Computed values

Q: What does HSE06 hybrid DFT give for a (100)-oriented MoWNb surface (C2/m) (7.8 Å film)?
A: The computed electronic band gap is 0.00 eV.

Q: What does HSE06 hybrid DFT give for a (100)-oriented In7Au2Sr3 surface (C2/m) (5.0 Å film)?
A: The density of electronic states g(E) within roughly 0.2 eV on either side of the Fermi level is 0.557 states/eV per atom.

Q: What does SOGGA give for a (100)-oriented SnRh2Fe surface (I4/mmm) (6.1 Å film) (remark: doubtful: it includes the strain energy of another functional's geometry)?
A: The surface energy is 2.09 J m-2.

Task: estimate the rev-vdW-DF2 result for a neutral P-on-In antisite in InAl4P4Sb (R3m) (40-atom cell).
Answer: computed energy gap between occupied and unoccupied states 0.000 eV

Q: What does SCAN+rVV10 give for filled skutterudite Os4BaSb12?
A: The density of electronic states g(E) within roughly 0.4 eV on either side of the Fermi level is 0.699 states/eV per atom.

Q: What does HSE06 hybrid DFT give for a C-for-O substitution (next to 1 Rh) in Rh2CaBa3O9 (P-3m1) (1 in 18) (remark: doubtful: the cells may be in different spin or electronic states, so their differences needn't come from the stated change)?
A: The density of electronic states g(E) within roughly 0.4 eV on either side of the Fermi level is 0.026 states/eV per atom and the near-EF spin polarization is -78.74 %.

Task: estimate the MACE-MPA-0 (machine-learned potential) result for N substituting for O (site 1 of 4) in Cu2As2O7 (C2/c) (1 in 28) (remark: not the ground state).
Answer: energy of substitution 3.62 eV

Q: What does optB88-vdW give for a (100) film of Sc3SiN (about 9 Å thick (on the ordered crystal's own axes))?
A: The density of electronic states g(E) within roughly 0.2 eV on either side of the Fermi level is 0.942 states/eV per atom.